{"compound": "Cd3Bi2S2Cl8", "space_group": "C2/m", "method": "r2SCAN+rVV10", "directionally averaged hole effective mass (harmonic mean) [m₀]": 1.768}
{"compound": "Bi2Te3", "system": "atomically thin sheet", "method": "DFT (r2SCAN)", "directionally averaged hole effective mass (harmonic mean) [m₀]": 0.557}
{"compound": "Al4CdSe8Zn", "space_group": "C2", "method": "DFT (r2SCAN)", "remark": "doubtful", "directionally averaged hole effective mass (harmonic mean) [m₀]": 0.582}
{"compound": "O4SiSn", "space_group": "I41md", "system": "(001) biaxial strain, ε = -2.4%", "method": "DFT (PBEsol)", "directionally averaged hole effective mass (harmonic mean) [m₀]": 1.277, "strain-induced change in total energy [meV atom⁻¹]": 13.88, "average in-plane normal stress (+ tensile, − compressive) [GPa]": -9.238}
{"compound": "Li2O6SbTa", "space_group": "R3", "method": "DFT (PBEsol)", "directionally averaged hole effective mass (harmonic mean) [m₀]": 2.166, "Hill-averaged shear modulus GH [GPa]": 104.7, "aggregate Young's modulus Y (VRH) [GPa]": 252.6, "C11 [GPa]": 260.8, "C12 [GPa]": 49.23}
{"compound": "SeTeZn2", "space_group": "P3m1", "method": "PBEsol+D3", "directionally averaged hole effective mass (harmonic mean) [m₀]": 0.222, "Hill-averaged shear modulus GH [GPa]": 25.28, "aggregate Young's modulus Y (VRH) [GPa]": 66.66, "C11 [GPa]": 95.92, "C12 [GPa]": 46.53}
{"compound": "O13Pb4Sb2Zr2", "space_group": "Imm2", "method": "DFT (r2SCAN)", "directionally averaged hole effective mass (harmonic mean) [m₀]": 0.961}
{"compound": "BeCd2HgTe4", "space_group": "Pm", "system": "-1.5% biaxial strain in the (010) plane", "method": "DFT (PBE)", "directionally averaged hole effective mass (harmonic mean) [m₀]": 0.162, "strain-induced change in total energy [meV atom⁻¹]": 3.560, "average in-plane normal stress (+ tensile, − compressive) [GPa]": -1.110}